Calculations on a surface O atom (bonded to H and 2 Al, and to Al of the adsorbate; 0.1 Å above the adsorbate-free surface's top heavy atom) beside the adsorbed product of the step O-H* + O-AlMe2* → (O)2AlMe* + CH4 (earlier: AlMe3 monomer binds at O-H and loses Me as CH4) on hydroxyl-covered (0001) face of alpha-Al2O3 bearing 15.3 bridged OH groups per square nanometre (coverage 0.73 per nm²) with PBEsol ΔSCF on r2SCAN+rVV10 geometries (remark: its lab check passed, but had no case like this; the product may have lower forms) yield a core-level O 1s binding energy (from the vacuum level of the adsorbate-free surface, calibrated to one measured line) of 537.16 eV and a core-level O 1s binding-energy shift (relative to the substrate's own line) of 2.82 eV. Calculations on a surface O atom (bonded to 3 Hf, and to Al of the adsorbate; 3.1 Å below the adsorbate-free surface's top heavy atom) beside intact adsorbed AlMe2Cl on am-HfO2 with a surface F concentration of 6.7 at./nm² (coverage 0.84 per nm²) with PBEsol ΔSCF on r2SCAN+rVV10 geometries (remark: its lab check passed, but had no case like this; one small patch, and a learned potential made the glass; the surface is metastable, as it has a lower form) yield a core-level O 1s binding energy (from the vacuum level of the adsorbate-free surface, calibrated to one measured line) of 536.70 eV and a core-level O 1s binding-energy shift (relative to the substrate's own line) of 0.92 eV. With r2SCAN ΔSCF on r2SCAN+rVV10 geometries, we obtain for an O atom (in C6H16HfN2O; bonded to Hf; accepting 2 H bonds from O) of the adsorbed product of the step O-Hf(NEtMe)3* + O → O-HfO(NEtMe)2* + NEtMe (earlier: Hf(NEtMe)4 binds at O-H and loses NEtMe as HNEtMe) on (101)-oriented α-cristobalite SiO2 with a single-silanol surface concentration of 4.9 × 10¹⁴ cm⁻² (coverage 0.61 per nm²) (remark: its lab check passed, but had no case like this; the product may have lower forms) a core-level O 1s binding energy (from the vacuum level of the adsorbate-free surface, calibrated to one measured line) of 534.90 eV, a core-level O 1s binding-energy shift (relative to the substrate's own line) of -3.07 eV, an initial-state part of the O 1s shift (relative to the substrate's own line) of -1.85 eV and a final-state (screening) part of the O 1s shift (relative to the substrate's own line) of -1.22 eV.